Simulation summary

Compound, Space group, System, Theory, Remark, Defect formation enthalpy ΔHf [eV]
hexagonal CaNi₂Si, P6₃/mmc, "neutral vacancy on the Ca sublattice, Ca-rich growth conditions", r2SCAN, -, 3.22
CaCu3Rh4O12, Im-3, "neutral Ca vacancy, Ca-rich", r2SCAN, "Another defect let the crystal relax to a form that is 3 meV per atom lower, so the crystal may be unstable, though in a metal so small a gain may come from the sampling of k-points", 7.07
orthorhombic Mn₃Ni₅, Cmmm, "neutral vacancy on the Mn sublattice, lattice site 2a (0 0 0), μ_Mn at the Mn-rich limit", r2SCAN, -, 2.25
triclinic Sb₈Se₉S₃, P-1, "neutral vacancy on the S sublattice, Wyckoff position 2i (0.4, 0.38, 0.05), S-rich limit", r²SCAN+rVV10, -, 1.64
antiperovskite Mn3SnN, Pm-3m, "neutral Mn vacancy, Mn-rich", r2SCAN, -, 0.52
orthorhombic BaSrZn₄, Immm, "neutral vacancy on the Ba sublattice, Ba-rich growth conditions", r2SCAN, -, 2.53
cubic Ti₇TaN₈, Fm-3m, "neutral vacancy on the Ti sublattice, 24d site (0, 0.25, 0.25), Ti-rich conditions", r2SCAN, -, 2.53
orthorhombic BaLa₂Te₄, Pnma, "neutral vacancy on the Te sublattice, Wyckoff position 4c at (0.49, 0.25, 0.22), Te-rich limit", r²SCAN+rVV10, -, 3.58